DFT (r2SCAN) gives Al$_8$Cr$_4$Nd (I4/mmm) a volume of 17 Å³/atom. DFT (r2SCAN) predicts that AlFeSc (Amm2) has a largest atomic moment of 2.53 μB, a magnetisation of 0.41 T, a size of the spin polarisation at Fermi level of 16 % and a lead of parallel spins over the best other order of 4 meV per magnetic atom. derived from r2SCAN and from the RPA on formation and cohesion (on r2SCAN's orbitals) gives InRuLa$_3$ (P6$_3$/mmc) a disagreement between the RPA's formation energy and the functional's of 0.212 eV per atom. the RPA on formation and cohesion (on r2SCAN's orbitals) predicts that FeAlSi (I4mm) has a cohesive energy by the RPA of 4.17 eV per atom and a formation energy by the RPA of -0.202 eV per atom. DFT (r2SCAN) gives Ba4AsBr5 (Immm) a volume of 41 Å³/atom. hybrid DFT (HSE06) predicts that AgZnGaTe3 (C2221) has a calculated band gap of 1.4 eV. DFT (r2SCAN) gives Sn$_3$Se$_3$S (P2$_1$/m) a shear modulus of 7 GPa and a Young's modulus of 19 GPa. r2SCAN+U+rVV10 predicts that CrOF (Pmn2$_1$) has a density of 4.62 g/cm³ and an energy above competing phases of 50 meV/atom.